| Crystal | Space group | Case | Functional | Remark | Result |
|---|---|---|---|---|---|
| Ag6Ni2RhAu3 | Cmmm, No. 65 | - | DFT (PBEsol) | - | D(E) averaged from about 0.4 eV below to about 0.4 eV above E_F 0.943 states/eV per atom; Voigt–Reuss–Hill shear modulus 40.82 GPa; VRH Young's modulus 112.5 GPa; maximum zone-centre phonon frequency ω_max of the modelled cell 218.2 cm-1; ΔE_mix vs. P4/mmm Ag2NiAu and P4/mmm Ag2RhAu 4.312 meV/atom; Voigt-Reuss-Hill Poisson ratio ν_VRH 0.378 |
| JBW zeolite SiO2 | - | N atom occupying an O lattice site (NO) (site 2 of 4), 1 in every 24 substituted | RS-DDH | - | calculated energy gap between occupied and unoccupied states 6.314 eV; net spin magnetisation per cell 1 μB; max. atomic spin moment m_s 0.623 μB |
| Mg2Ir5B2As | P4/mbm, No. 127 | F atom occupying a B lattice site (FB), 1 in every 12 substituted | DFT (r2SCAN) | - | D(E) averaged from about 0.4 eV below to about 0.4 eV above E_F 0.271 states/eV per atom |
| Ti2Se3(10-11) surface | R-3c, No. 167 | slab thickness = 10.3 Å | SCAN+rVV10 | doubtful: the gap is so narrow that the bands may be crossed or inverted | calculated minimum direct band gap 0.068 eV |
| In4N3As(11-20) surface | P3m1, No. 156 | slab thickness = 5.5 Å | PBEsol+D3(BJ) | doubtful: it includes the strain energy of another functional's geometry | specific surface energy 1.2 J/m² |
| Zr2TaSnSe8 | - | neutral Ta-on-Zr antisite (site 1 of 2) in a sheet, 36-atom cell, from the pure elements | MS-B86bl | doubtful: it includes the strain energy of another functional's geometry | E_f 1.9 eV |
| Hf3Zr4TaN8 | R-3m, No. 166 | Na atom occupying a Zr lattice site (NaZr) (site 1 of 2), 1 in every 8 substituted | DFT (PBEsol) | - | D(E) averaged from about 0.4 eV below to about 0.4 eV above E_F 0.288 states/eV per atom |
| Sc4Pt3Ag | R-3m | W substituting for Sc (8-fold site), 1 in 16 | DFT (r2SCAN) | - | D(E) averaged from about 0.4 eV below to about 0.4 eV above E_F 0.655 states/eV per atom |
| Y2ZnIn | - | (110) film, about 10 Å thick, with Pb for the outermost In | DFT (PBEsol) | - | workfunction 3.7 eV |
| MgHfNiCu(1 1 0) surface | F-43m, No. 216 | slab thickness = 6.6 Å | SG4 | doubtful: it includes the strain energy of another functional's geometry | specific surface energy 1.7 J/m² |
| La2Cu2Al3Ga3 | C2, No. 5 | - | DFT (LDA) | - | D(E) averaged from about 0.4 eV below to about 0.4 eV above E_F 0.267 states/eV per atom; ΔE_mix vs. I4mm LaCuGa3 and I4mm LaCuAl3 -34.05 meV/atom |
| Sr2SiCN4 | C2/m, No. 12 | Ga atom occupying a Si lattice site (GaSi), 1 in every 4 substituted | DFT (r2SCAN) | - | net spin magnetisation per cell 0.999 μB; max. atomic spin moment m_s 0.344 μB |